We ran r2SCAN on chalcopyrite zinc silicon arsenide and found that its density is 4.71 g/cm³ and its energy above competing phases is -111 meV/atom. When ZnSiAs2 (I-42d) is measured, the density is 4.7 g/cm³ (chalcopyrite).

When CsSrTaO4 (space group Pnma, no. 62) is calculated with r2SCAN, the density is 5.30 g/cm³, the energy above competing phases is 71 meV/atom and the cohesive energy is 6.02 eV/atom.

When Ta2CSe (space group P-3m1, no. 164) is calculated with r2SCAN, the density is 11.60 g/cm³, the energy above competing phases is 45 meV/atom, the cohesive energy is 7.30 eV/atom and the states at Fermi level is 0.16 per eV per atom.

We ran r2SCAN on Fe2PdAu (space group Pmma) and found that its density is 12.03 g/cm³, its energy above competing phases is 34 meV/atom, its cohesive energy is 4.25 eV/atom and its states at Fermi level is 0.67 per eV per atom.

When Li7Ta11N16 (space group P2/m) is calculated with r2SCAN, the density is 11.23 g/cm³, the energy above competing phases is 81 meV/atom, the cohesive energy is 6.37 eV/atom and the states at Fermi level is 0.22 per eV per atom.

We ran r²SCAN+rVV10 on Ag2HgSiSe4 (space group Pc, no. 7) and found that its density is 6.24 g/cm³, its energy above competing phases is 14 meV/atom and its cohesive energy is 3.14 eV/atom.

When HfMo2O8 (space group P-31c) is calculated with r²SCAN+rVV10, the density is 4.96 g/cm³, the energy above competing phases is 22 meV/atom and the cohesive energy is 6.33 eV/atom.

We ran r²SCAN+rVV10 on NaScSnN2 (space group P63mc, no. 186) and found that its density is 4.65 g/cm³, its energy above competing phases is 181 meV/atom and its cohesive energy is 4.54 eV/atom.

We ran r²SCAN+U on Li2Ni3O2F4 (space group C2/m, no. 12) and found that its density is 4.60 g/cm³ and its energy above competing phases is 62 meV/atom.

When YPuN2 (space group R-3m) is calculated with r2SCAN, the density is 10.04 g/cm³, the energy above competing phases is 17 meV/atom, the cohesive energy is 5.99 eV/atom and the states at Fermi level is 0.53 per eV per atom.

When titanyl sulfate (space group C2/c, no. 15) is calculated with r2SCAN, the density is 3.16 g/cm³, the energy above competing phases is -47 meV/atom and the cohesive energy is 5.34 eV/atom. As measured, TiO(SO4) (phase not stated) has a density of 2.96 g/cm³.

When MnReO5 (space group I-4, no. 82) is calculated with r2SCAN, the density is 5.61 g/cm³ and the cohesive energy is 5.36 eV/atom.

We ran r2SCAN on AcAl2 (space group I41/amd, no. 141) and found that its density is 5.57 g/cm³, its energy above competing phases is 22 meV/atom, its cohesive energy is 4.02 eV/atom and its states at Fermi level is 0.67 per eV per atom.

When RbTi2O4 (space group P-1) is calculated with r2SCAN, the density is 4.16 g/cm³, the energy above competing phases is 20 meV/atom and the cohesive energy is 6.06 eV/atom.

When La2YThN4 (space group P2/m, no. 10) is calculated with r2SCAN, the density is 7.88 g/cm³, the energy above competing phases is 24 meV/atom, the cohesive energy is 6.35 eV/atom and the states at Fermi level is 0.20 per eV per atom.

We ran r2SCAN on Li10Mg3Zn7N10 (space group C222, no. 21) and found that its density is 4.21 g/cm³, its energy above competing phases is 1 meV/atom and its cohesive energy is 3.14 eV/atom.

When La2GaSe (space group Cmcm, no. 63) is calculated with r2SCAN, the density is 6.16 g/cm³, the energy above competing phases is 30 meV/atom, the cohesive energy is 4.77 eV/atom and the states at Fermi level is 0.56 per eV per atom.

We ran r²SCAN+rVV10 on Ga12SbAs2P9 (space group I222) and found that its density is 4.55 g/cm³, its energy above competing phases is 19 meV/atom and its cohesive energy is 3.68 eV/atom.

When LiBa2GaO4 (space group P3221, no. 154) is calculated with r2SCAN, the density is 5.26 g/cm³, the energy above competing phases is -32 meV/atom and the cohesive energy is 5.05 eV/atom.

We ran r2SCAN on YNiSi3 (space group Cmmm, no. 65) and found that its density is 4.74 g/cm³, its energy above competing phases is -12 meV/atom, its cohesive energy is 5.26 eV/atom and its states at Fermi level is 0.24 per eV per atom.

We ran r²SCAN+rVV10 on MgInAlP2Se (space group Pc, no. 7) and found that its density is 3.57 g/cm³, its energy above competing phases is 50 meV/atom and its cohesive energy is 3.81 eV/atom.

We ran r2SCAN on LaRu2SbN (space group Cmcm, no. 63) and found that its density is 8.78 g/cm³, its energy above competing phases is 64 meV/atom, its cohesive energy is 5.42 eV/atom and its states at Fermi level is 0.34 per eV per atom.

We ran r²SCAN+rVV10 on Pb2Sn7Te10 (space group P4/mmm) and found that its density is 6.70 g/cm³, its energy above competing phases is 61 meV/atom, its cohesive energy is 3.18 eV/atom and its states at Fermi level is 0.53 per eV per atom.

We ran r2SCAN on CsCl-type TiOs and found that its density is 13.52 g/cm³, its cohesive energy is 7.21 eV/atom and its states at Fermi level is 0.164 per eV per atom.